Relaxed structures from a DFT study of Pt on Ga's site in InGaAs2 (P-4m2)

They can include metastable forms and reference structures, such as a clean host or a free molecule. Learned potentials proposed many of the starting structures, and made any amorphous part.

A periodic cell (As128Ga63In64Pt, net moment 1 μB), relaxed in DD-r2SCAN (8% exact exchange):
256
Lattice="-16.5781 0 11.8196 16.5781 0 11.8196 0 16.5781 -11.8196" pbc="T T T"
As -0.024 14.506 -10.227
Ga 2.03 14.506 -8.844
In -4.155 12.437 -5.9
In -0.012 12.427 -5.908
In -8.293 16.57 -5.894
In -4.155 16.575 -5.9
As 4.163 14.506 -4.39
As 8.269 14.506 -4.39
As -0.004 6.214 -4.319
As -4.157 10.369 -4.301
As -0.007 10.356 -4.318
As 4.152 10.367 -4.347
As -8.296 14.506 -4.289
As -4.157 14.506 -4.299
As -0.005 14.506 -4.326
Ga -2.073 6.217 -2.956
Ga 2.067 6.218 -2.959
Ga -2.076 10.36 -2.952
Ga 2.077 10.369 -2.977
Ga -2.074 14.506 -2.954
Ga 2.09 14.506 -3.001
Ga 6.216 14.506 -3.002
Ga -6.229 10.372 -2.93
Ga -10.362 14.506 -2.911
Ga -6.227 14.506 -2.924
As -2.07 8.287 -1.593
As 2.076 8.298 -1.608
As -2.07 12.433 -1.594
As 2.082 12.443 -1.62
As 6.216 12.441 -1.623
As 2.082 16.569 -1.62
As 6.216 16.571 -1.623
As 10.351 16.569 -1.62
As -6.24 12.442 -1.549
As -10.362 16.57 -1.537
As -6.24 16.569 -1.549
In -0.006 0.003 0.005
In -0.006 4.149 0.004
In 4.134 4.168 -0.008
In -4.14 8.284 0.004
In 0.006 8.295 -0.006
In 4.144 8.304 -0.01
In 8.289 8.304 -0.009
In -4.14 12.43 0.005
In 0.013 12.438 -0.013
In 4.15 12.44 -0.019
In 8.283 12.44 -0.019
In 12.419 12.438 -0.013
In 0.013 16.573 -0.013
In 4.15 16.571 -0.019
In 8.283 16.571 -0.019
In 12.419 16.573 -0.013
In -12.417 12.454 0.09
In -8.306 12.454 0.09
In -12.417 16.557 0.09
In -8.306 16.557 0.09
As -4.156 2.065 1.588
As -0.011 2.077 1.595
As 4.138 2.114 1.597
As -8.289 6.194 1.591
As -4.147 6.209 1.594
As 0.001 6.224 1.594
As 4.143 6.239 1.591
As 8.289 6.239 1.591
As -12.44 10.32 1.597
As -8.284 10.32 1.597
As -4.135 10.356 1.596
As 0.011 10.368 1.588
As 4.148 10.376 1.586
As 8.285 10.376 1.586
As 12.422 10.368 1.588
As -4.121 14.506 1.593
As 0.015 14.506 1.589
As 4.149 14.506 1.585
As 8.283 14.506 1.585
As 12.418 14.506 1.589
As -12.402 14.506 1.743
As -8.322 14.506 1.743
Ga 6.216 2.23 2.944
Ga -10.362 10.204 2.944
Ga -2.085 2.07 2.952
Ga 2.065 2.087 2.952
Ga -6.219 6.202 2.956
Ga -2.073 6.217 2.955
Ga 2.074 6.231 2.956
Ga 10.359 6.231 2.956
Ga 6.216 6.285 2.951
Ga -6.21 10.346 2.952
Ga -2.061 10.363 2.952
Ga 2.08 10.371 2.953
Ga 6.216 10.391 2.952
Ga 10.353 10.371 2.953
Ga 14.493 10.363 2.952
Ga -6.176 14.506 2.975
Ga -2.053 14.506 2.958
Ga 2.083 14.506 2.955
Ga 6.216 14.506 2.953
Ga 10.349 14.506 2.955
Ga 14.485 14.506 2.958
Pt -10.362 14.506 3.129
As -10.362 12.311 4.156
As -2.086 0 4.318
As 2.053 0.012 4.311
As -6.222 4.131 4.319
As -2.082 4.141 4.315
As 2.066 4.158 4.315
As 6.216 4.249 4.331
As -10.362 8.184 4.331
As -6.212 8.276 4.315
As -2.064 8.292 4.315
As 2.077 8.302 4.319
As 6.216 8.337 4.323
As 10.356 8.302 4.319
As -14.525 12.421 4.311
As -6.198 12.421 4.311
As -2.06 12.433 4.318
As 2.08 12.438 4.322
As 6.216 12.448 4.324
As 10.352 12.438 4.322
As 14.492 12.434 4.318
As 2.08 16.573 4.322
As 6.216 16.564 4.324
As 10.352 16.573 4.322
In 4.177 0.01 5.832
In -12.401 12.423 5.832
In -8.322 12.423 5.832
In -0.012 0.007 5.911
In -12.433 4.128 5.92
In -8.291 4.128 5.92
In -4.152 4.135 5.916
In -0.007 4.148 5.905
In 4.137 4.162 5.909
In 8.296 4.162 5.909
In -12.441 8.271 5.909
In -8.282 8.271 5.909
In -4.138 8.285 5.905
In 0.006 8.299 5.916
In 4.145 8.306 5.92
In 8.287 8.306 5.92
In 12.426 8.299 5.916
In 16.571 8.285 5.905
In -4.133 12.427 5.911
In 0.01 12.437 5.919
In 4.147 12.442 5.926
In 8.285 12.442 5.925
In 0.01 16.574 5.919
In 4.148 16.57 5.926
As -12.428 2.061 7.525
As -8.296 2.061 7.525
As -4.157 2.064 7.519
As -0.007 2.078 7.502
As 4.152 2.066 7.472
As 8.28 2.066 7.472
As 12.44 2.078 7.502
As -12.437 6.206 7.507
As -8.287 6.206 7.508
As -4.142 6.214 7.501
As -0.004 6.219 7.501
As 4.141 6.228 7.507
As 8.291 6.228 7.507
As 12.436 6.219 7.5
As -8.298 10.367 7.472
As -4.138 10.356 7.502
As 0.011 10.369 7.519
As 4.15 10.373 7.525
As 8.282 10.373 7.525
As -4.14 14.506 7.494
As 0.012 14.506 7.521
As 4.151 14.506 7.531
Ga 2.077 2.064 8.843
Ga 6.216 2.071 8.844
Ga 10.355 2.065 8.843
Ga -10.362 10.362 8.844
Ga -6.223 10.369 8.843
Ga -6.236 14.506 8.819
Ga -14.494 2.062 8.89
Ga -10.362 2.06 8.899
Ga -6.229 2.062 8.89
Ga -2.076 2.073 8.868
Ga 14.509 2.073 8.868
Ga -10.362 6.216 8.864
Ga -6.213 6.218 8.861
Ga -2.073 6.217 8.864
Ga 2.067 6.215 8.861
Ga 6.216 6.217 8.864
Ga 10.366 6.215 8.86
Ga -2.069 10.36 8.868
Ga 2.084 10.372 8.89
Ga 6.216 10.373 8.899
Ga -2.071 14.506 8.865
Ga 2.081 14.506 8.895
As -2.07 0 10.226
As -2.07 4.146 10.226
As 2.076 4.135 10.211
As 6.216 4.138 10.215
As 10.357 4.135 10.211
As 14.503 4.146 10.226
As -14.516 4.151 10.225
As -10.362 4.151 10.232
As -6.208 4.151 10.225
As -10.362 8.296 10.215
As -6.221 8.298 10.211
As -2.075 8.287 10.226
As 2.062 8.282 10.225
As 6.216 8.283 10.232
As 10.37 8.282 10.225
As -6.227 12.443 10.199
As -2.076 12.434 10.226
As 2.095 12.442 10.27
As 6.216 12.442 10.282
As 2.095 16.569 10.27
In -4.14 0.003 11.824
In -4.14 4.149 11.823
In 0.007 4.138 11.814
In 4.144 4.13 11.81
In 8.289 4.13 11.81
In 12.426 4.138 11.814
In -8.279 4.168 11.811
In -4.152 8.295 11.814
In -0.006 8.284 11.823
In 4.134 8.265 11.811
In 8.299 8.265 11.811
In -0.006 12.431 11.824
As -8.284 2.114 13.416
As -4.135 2.077 13.415
As 0.011 2.065 13.407
As 4.148 2.057 13.405
As 8.285 2.058 13.405
As -4.147 6.224 13.414
As 0.001 6.209 13.414
As 4.144 6.194 13.411
As -0.01 10.356 13.415
Ga 6.216 2.042 14.772
Ga -6.21 2.087 14.772
Ga -2.061 2.07 14.772
Ga 2.08 2.062 14.773
Ga 10.353 2.062 14.773
Ga 6.216 6.148 14.771
Ga -2.073 6.217 14.775
Ga 2.074 6.202 14.775
Ga 2.065 10.346 14.772
As -10.362 0.122 15.976
As -6.198 0.012 16.131
As -2.06 0 16.137
As -2.064 4.141 16.135
As 2.077 4.131 16.139
As 6.216 4.097 16.143
As -6.212 4.158 16.134
As -2.082 8.292 16.135
As 2.066 8.276 16.134
In -8.322 0.01 17.651
In -4.133 0.007 17.731
In -4.138 4.148 17.725
In 0.007 4.135 17.736
As 0.011 2.064 19.339
As -2.076 0 22.045

A periodic cell (As128Ga63In64Pt, charge -1), relaxed in DD-r2SCAN (8% exact exchange):
256
Lattice="-16.5781 0 11.8196 16.5781 0 11.8196 0 16.5781 -11.8196" pbc="T T T"
As -0.099 14.505 -10.239
Ga 1.943 14.506 -8.87
In -4.159 12.435 -5.898
In -0.016 12.422 -5.91
In -8.297 16.567 -5.882
In -4.159 16.576 -5.898
As 4.152 10.381 -4.362
As 4.163 14.506 -4.415
As 8.269 14.506 -4.415
As -0.003 6.214 -4.318
As -4.155 10.367 -4.299
As -0.007 10.352 -4.317
As -8.299 14.505 -4.274
As -4.155 14.506 -4.299
As -0.005 14.506 -4.33
Ga -2.073 6.217 -2.954
Ga 2.068 6.216 -2.956
Ga -2.072 10.357 -2.952
Ga 2.086 10.369 -2.984
Ga -2.067 14.506 -2.958
Ga 2.101 14.506 -3.018
Ga 6.216 14.506 -3.028
Ga -6.225 10.376 -2.925
Ga -10.362 14.505 -2.881
Ga -6.22 14.506 -2.918
As -2.07 8.286 -1.591
As 2.078 8.299 -1.61
As -2.062 12.431 -1.598
As 2.087 12.444 -1.629
As 6.216 12.443 -1.636
As 2.087 16.567 -1.629
As 6.216 16.568 -1.635
As 10.346 16.567 -1.629
As -6.237 12.441 -1.547
As -10.362 16.558 -1.494
As -6.237 16.57 -1.547
In -0.005 4.149 0.007
In 4.133 4.159 0.001
In -8.278 8.274 0.001
In -4.14 8.284 0.007
In 0.01 8.295 -0.006
In 4.146 8.303 -0.011
In 8.287 8.303 -0.011
In -4.131 12.429 -0.001
In 0.023 12.438 -0.018
In 4.155 12.44 -0.027
In 8.278 12.44 -0.027
In 12.41 12.438 -0.018
In 0.023 16.573 -0.018
In 4.155 16.571 -0.027
In 8.278 16.571 -0.027
In 12.41 16.573 -0.018
In -12.44 12.483 0.123
In -8.284 12.483 0.123
In -12.44 16.528 0.124
In -8.284 16.528 0.124
As -4.161 2.063 1.587
As -0.014 2.076 1.596
As 4.138 2.109 1.603
As -8.29 6.193 1.592
As -4.148 6.207 1.596
As 0.003 6.226 1.596
As 4.145 6.24 1.592
As 8.288 6.24 1.592
As -12.441 10.324 1.603
As -8.283 10.324 1.603
As -4.131 10.357 1.596
As 0.016 10.37 1.587
As 4.15 10.378 1.584
As 8.283 10.378 1.584
As 12.417 10.37 1.587
As -4.047 14.506 1.581
As 0.049 14.506 1.585
As 4.16 14.505 1.58
As 8.273 14.505 1.58
As 12.383 14.505 1.585
As -12.509 14.505 1.79
As -8.215 14.505 1.79
Ga -6.088 14.506 2.95
Ga -2.088 2.067 2.951
Ga 2.063 2.081 2.955
Ga 6.216 2.201 2.961
Ga -6.222 6.201 2.96
Ga -2.073 6.217 2.955
Ga 2.077 6.232 2.96
Ga 10.356 6.232 2.96
Ga 6.216 6.282 2.957
Ga -10.362 10.232 2.961
Ga -6.209 10.352 2.955
Ga -2.057 10.366 2.951
Ga 2.085 10.374 2.955
Ga 6.216 10.393 2.955
Ga 10.348 10.374 2.955
Ga 14.49 10.366 2.951
Pt -10.362 14.505 2.955
Ga -2.008 14.506 2.953
Ga 2.104 14.506 2.956
Ga 6.216 14.505 2.955
Ga 10.328 14.505 2.956
Ga 14.44 14.505 2.953
As -10.362 12.359 4.12
As -2.096 -0.001 4.318
As 2.035 0.006 4.308
As -6.226 4.128 4.323
As -2.082 4.141 4.314
As 2.068 4.158 4.315
As 6.216 4.243 4.33
As -10.362 8.19 4.33
As -6.213 8.275 4.315
As -2.063 8.292 4.314
As 2.081 8.305 4.323
As 6.216 8.339 4.326
As 10.352 8.305 4.323
As -14.543 12.427 4.308
As -6.18 12.427 4.308
As -2.049 12.434 4.318
As 2.089 12.439 4.327
As 6.216 12.449 4.33
As 10.344 12.439 4.327
As 14.482 12.434 4.318
As 2.089 16.572 4.327
As 6.216 16.562 4.33
As 10.344 16.572 4.327
In 4.194 0.005 5.787
In -12.384 12.428 5.787
In -8.339 12.428 5.787
In -0.016 0.011 5.91
In -12.429 4.121 5.929
In -8.294 4.121 5.929
In -4.152 4.134 5.916
In -0.005 4.149 5.904
In 4.14 4.158 5.911
In 8.293 4.158 5.911
In -12.438 8.275 5.911
In -8.285 8.275 5.911
In -4.14 8.284 5.904
In 0.006 8.299 5.916
In 4.149 8.312 5.929
In 8.284 8.312 5.929
In 12.426 8.299 5.916
In -4.13 12.422 5.91
In 0.014 12.435 5.921
In 4.151 12.444 5.938
In 8.281 12.444 5.938
In 0.014 16.576 5.921
In 4.151 16.567 5.938
As -12.424 2.057 7.54
As -8.3 2.057 7.54
As -4.155 2.066 7.521
As -0.007 2.081 7.503
As 4.152 2.052 7.458
As 8.281 2.052 7.458
As 12.439 2.081 7.502
As -12.436 6.205 7.509
As -8.287 6.206 7.509
As -4.142 6.214 7.501
As -0.003 6.219 7.501
As 4.142 6.228 7.509
As 8.291 6.227 7.509
As 12.436 6.219 7.501
As -8.297 10.381 7.458
As -4.139 10.352 7.502
As 0.01 10.367 7.52
As 4.155 10.376 7.54
As 8.278 10.376 7.54
As -4.141 14.506 7.489
As 0.009 14.506 7.521
As 4.154 14.505 7.546
Ga 2.086 2.065 8.835
Ga 6.216 2.07 8.829
Ga 10.346 2.065 8.835
Ga -10.362 10.363 8.829
Ga -6.232 10.369 8.835
Ga -6.247 14.506 8.801
Ga -10.362 2.042 8.929
Ga -14.499 2.057 8.895
Ga -6.225 2.057 8.895
Ga -2.072 2.076 8.867
Ga 14.504 2.076 8.867
Ga -10.362 6.211 8.868
Ga -6.213 6.216 8.863
Ga -2.073 6.216 8.865
Ga 2.068 6.217 8.863
Ga 6.216 6.222 8.868
Ga 10.365 6.217 8.863
Ga -2.074 10.357 8.867
Ga 2.079 10.376 8.895
Ga 6.216 10.391 8.929
Ga -2.078 14.506 8.862
Ga 2.074 14.506 8.901
As -2.062 0.002 10.221
As -10.362 4.148 10.241
As -2.07 4.147 10.229
As 2.077 4.134 10.21
As 6.216 4.135 10.209
As 10.355 4.134 10.21
As 14.503 4.147 10.229
As -14.515 4.15 10.228
As -6.209 4.15 10.228
As -10.362 8.298 10.209
As -6.223 8.299 10.209
As -2.075 8.286 10.229
As 2.063 8.283 10.228
As 6.216 8.285 10.241
As 10.37 8.283 10.228
As -6.232 12.444 10.19
As -2.084 12.431 10.221
As 2.092 12.441 10.272
As 6.216 12.453 10.325
As 2.092 16.57 10.272
In -4.131 0.004 11.819
In 16.564 0.004 11.819
In -4.141 4.149 11.826
In 0.01 4.138 11.814
In 4.146 4.13 11.809
In 8.287 4.13 11.809
In 12.423 4.138 11.814
In -8.278 4.159 11.82
In -4.155 8.295 11.814
In -0.005 8.284 11.826
In 4.132 8.274 11.82
In -0.015 12.429 11.819
As -8.283 2.109 13.422
As -4.131 2.076 13.415
As 0.016 2.063 13.407
As 4.15 2.055 13.403
As 8.283 2.055 13.403
As -4.148 6.226 13.416
As 0.003 6.207 13.416
As 4.145 6.193 13.412
As -0.014 10.357 13.415
Ga 6.216 2.04 14.774
Ga -6.209 2.081 14.775
Ga -2.057 2.067 14.77
Ga 2.085 2.059 14.775
Ga 10.348 2.059 14.775
Ga -2.073 6.217 14.775
Ga 2.077 6.201 14.779
Ga 6.216 6.151 14.777
Ga 2.063 10.352 14.775
As -10.362 0.074 15.94
As -6.18 0.006 16.127
As -2.049 -0.001 16.138
As -2.063 4.141 16.134
As 2.081 4.128 16.143
As 6.216 4.094 16.145
As -6.213 4.158 16.134
As -2.082 8.292 16.134
As 2.068 8.275 16.134
In -8.339 0.005 17.607
In -4.13 0.011 17.729
In -4.14 4.149 17.723
In 0.006 4.134 17.736
In -0.005 8.284 17.723
As 0.01 2.066 19.34
As -2.084 0.002 22.041

A periodic cell (As128Ga63In64Pt, charge +1), relaxed in r2SCAN:
256
Lattice="-16.6122 0 11.8448 16.6122 0 11.8448 0 16.6122 -11.8448" pbc="T T T"
As -0.004 14.494 -10.245
As 2.076 16.501 -7.679
As -2.083 16.595 -7.523
In 0.026 16.603 -5.971
In 4.125 16.603 -5.971
In -0.008 12.439 -5.924
In -4.163 16.606 -5.915
As 0.004 6.222 -4.312
As -4.157 10.38 -4.327
As -0.004 10.372 -4.32
As 4.155 10.372 -4.32
As -8.319 14.543 -4.31
As -4.16 14.53 -4.325
As 0.01 14.534 -4.348
As 4.141 14.534 -4.348
As 8.312 14.53 -4.325
Ga -6.23 10.383 -2.963
Ga -2.082 10.385 -2.966
Ga 2.076 10.385 -2.964
Ga -6.238 14.534 -2.957
Ga -2.076 14.544 -2.978
Ga 2.076 14.534 -2.972
Ga 6.228 14.544 -2.978
Ga 10.389 14.534 -2.957
Ga -2.062 6.226 -2.941
Ga 2.076 6.23 -2.944
Ga -10.399 14.54 -2.941
As -2.086 8.313 -1.6
As 2.076 8.314 -1.596
As -6.228 12.458 -1.599
As -2.073 12.468 -1.612
As 2.076 12.463 -1.605
As 6.225 12.468 -1.612
In -4.154 4.158 0.008
In -4.159 8.312 0.002
In -0.009 8.334 -0.012
In 4.161 8.334 -0.012
In 8.31 8.312 0.002
In -8.302 12.453 0.002
In -4.148 12.465 -0.006
In -0.002 12.473 -0.008
In 4.154 12.473 -0.008
In 8.3 12.465 -0.006
In 12.453 12.453 0.002
In -8.307 16.607 0.008
In 12.458 16.607 0.008
In 0.025 0.002 0.069
In 0.025 4.151 0.069
In 4.127 4.151 0.069
As -4.141 2.077 1.6
As -8.315 6.225 1.593
As -4.162 6.236 1.6
As 8.313 6.236 1.6
As -0.004 6.271 1.6
As 4.155 6.271 1.6
As -12.459 10.362 1.596
As -8.308 10.376 1.597
As -4.153 10.389 1.597
As -0.002 10.403 1.596
As 4.153 10.403 1.596
As 8.304 10.389 1.597
As 12.459 10.376 1.597
As -12.457 14.494 1.6
As -8.299 14.529 1.6
As -4.145 14.54 1.593
As 0.002 14.547 1.593
As 4.15 14.547 1.593
As 8.297 14.54 1.593
As 12.45 14.529 1.6
As 0.077 2.076 1.713
As 4.075 2.077 1.713
Ga -6.229 2.077 2.972
Ga -2.083 2.077 3.004
Ga 6.235 2.077 3.004
Ga -6.24 6.231 2.959
Ga -2.083 6.25 2.956
Ga 6.234 6.25 2.956
Ga 2.076 6.388 2.953
Ga -10.384 10.369 2.96
Ga -6.23 10.383 2.961
Ga -2.077 10.396 2.96
Ga 2.076 10.45 2.955
Ga 6.228 10.396 2.96
Ga 10.382 10.383 2.96
Ga -14.536 14.377 2.953
Ga -10.378 14.515 2.956
Ga -6.221 14.534 2.959
Ga -2.071 14.542 2.959
Ga 6.223 14.542 2.959
Ga 10.372 14.534 2.959
Ga 14.529 14.515 2.956
Ga 2.076 14.562 2.958
Pt 2.076 2.077 3.141
As 2.076 4.264 4.165
As -6.235 4.154 4.325
As -2.083 4.17 4.322
As 6.234 4.17 4.322
As -10.386 8.296 4.325
As -6.239 8.304 4.324
As -2.083 8.319 4.324
As 6.235 8.319 4.323
As 10.39 8.304 4.324
As 2.076 8.41 4.34
As -14.536 12.355 4.34
As -10.377 12.446 4.324
As 14.529 12.446 4.324
As -6.222 12.461 4.324
As -2.075 12.47 4.325
As 2.076 12.503 4.329
As 6.226 12.47 4.325
As 10.374 12.461 4.324
As -10.378 16.595 4.322
In -8.315 0.003 5.932
In -12.461 4.147 5.932
In -8.315 4.15 5.932
In -4.163 4.159 5.93
In 0.026 4.163 5.874
In 4.125 4.163 5.874
In 8.315 4.159 5.93
In 12.466 4.15 5.932
In -12.46 8.295 5.927
In -8.314 8.299 5.928
In -4.161 8.311 5.919
In -0.008 8.326 5.921
In 4.16 8.326 5.921
In 8.312 8.311 5.919
In 12.466 8.299 5.928
In -12.452 12.439 5.921
In -8.3 12.454 5.919
In -4.146 12.467 5.928
In -0.001 12.47 5.927
In 4.152 12.47 5.927
In 8.298 12.467 5.928
In 12.451 12.454 5.919
In -8.297 16.606 5.93
As -12.466 2.077 7.538
As -8.319 2.076 7.536
As -4.159 2.076 7.515
As 0.019 2.077 7.466
As 4.133 2.077 7.466
As 8.31 2.077 7.515
As 12.471 2.077 7.536
As -12.465 6.222 7.533
As -8.319 6.222 7.535
As -4.16 6.235 7.52
As 0.01 6.231 7.497
As 4.141 6.231 7.497
As 8.312 6.235 7.52
As 12.47 6.222 7.535
As -8.304 10.38 7.518
As -4.157 10.385 7.518
As -0.004 10.393 7.525
As 4.156 10.393 7.525
As 8.308 10.385 7.518
As -4.142 14.543 7.535
As 0.004 14.543 7.533
As 4.148 14.543 7.533
Ga -14.536 2.077 8.912
Ga -10.398 2.077 8.909
Ga -6.237 2.076 8.889
Ga -2.067 2.076 8.854
Ga 2.076 2.077 8.859
Ga 6.219 2.077 8.854
Ga 10.388 2.077 8.889
Ga 14.549 2.077 8.909
Ga -10.399 6.226 8.903
Ga -6.238 6.231 8.888
Ga -2.076 6.221 8.867
Ga 2.076 6.231 8.873
Ga 6.228 6.221 8.867
Ga 10.389 6.231 8.888
Ga -10.379 10.385 8.879
Ga -6.23 10.383 8.882
Ga -2.082 10.38 8.879
Ga 2.076 10.38 8.881
Ga 6.233 10.38 8.879
Ga -2.062 14.54 8.903
Ga 2.076 14.536 8.901
As -6.231 0.001 10.249
As -2.07 0.008 10.227
As 2.076 0.005 10.228
As 6.221 0.008 10.227
As 10.382 0.001 10.249
As -2.07 4.145 10.227
As 2.076 4.149 10.228
As 6.221 4.145 10.227
As -6.231 4.152 10.249
As 10.382 4.152 10.249
As -10.374 8.313 10.245
As -6.228 8.308 10.246
As -2.073 8.297 10.233
As 2.076 8.302 10.24
As 6.225 8.297 10.233
As 10.379 8.308 10.246
As -6.233 12.458 10.246
As -2.086 12.452 10.245
As 2.076 12.451 10.249
As 6.238 12.452 10.245
As -10.404 0.008 10.284
As -10.404 4.145 10.284
As 14.556 4.145 10.285
As -14.536 4.152 10.278
In -4.146 0.003 11.838
In 0.003 0.005 11.834
In 4.149 0.005 11.834
In 8.297 0.003 11.838
In -4.146 4.15 11.837
In 0.003 4.148 11.834
In 4.149 4.148 11.834
In 8.297 4.15 11.838
In -4.148 8.3 11.839
In -0.002 8.292 11.837
In 4.154 8.292 11.837
In 8.3 8.301 11.839
In -0.009 12.432 11.833
In 4.161 12.432 11.833
In -12.486 0.002 11.914
In -8.307 4.158 11.853
As -8.32 2.077 13.445
As -4.157 2.077 13.44
As -0.001 2.077 13.438
As 4.153 2.077 13.438
As 8.308 2.077 13.44
As -4.145 6.225 13.438
As 0.002 6.218 13.437
As 4.15 6.218 13.437
As -0.002 10.362 13.44
Ga -6.232 2.077 14.816
Ga -2.076 2.077 14.809
Ga 2.076 2.077 14.807
Ga 6.228 2.077 14.809
Ga -6.221 6.231 14.804
Ga -2.071 6.223 14.804
Ga 2.076 6.203 14.803
Ga 6.223 6.223 14.804
Ga 2.076 10.316 14.8
Ga -2.077 10.369 14.805
As -6.225 -0.001 16.17
As -2.074 0.003 16.171
As 2.076 0.013 16.174
As 6.226 0.003 16.171
As 10.377 -0.001 16.17
As -2.074 4.15 16.171
As 2.076 4.141 16.174
As 6.226 4.15 16.171
As -6.225 4.154 16.17
As -2.075 8.296 16.17
As 2.076 8.262 16.174
In -4.146 0.003 17.777
In 0.001 0.006 17.777
In 4.151 0.006 17.777
In 0.001 4.147 17.777
In -0.001 8.295 17.771
As 0.005 2.077 19.383
As -2.056 0.008 22.129
As 2.076 0.001 22.123
